First-principles data

Q: What does r2SCAN+rVV10 shifted to the HSE06 gap give for orthorhombic Cs2BaCl4 [No. 55]?
A: The direct-transition absorption onset at α = 1 × 10⁴ cm⁻¹ is 6.31 eV, the calculated excess of the optical onset over the energy gap is 0.05 eV, the direct-transition absorption onset at α = 10 × 10⁴ cm⁻¹ is 7.09 eV, the direct contribution to the absorption coefficient at 589 nm is 0.00 per μm and the limiting efficiency of a 0.5-micrometre-thick solar cell based on the direct absorption spectrum is 0.0 %.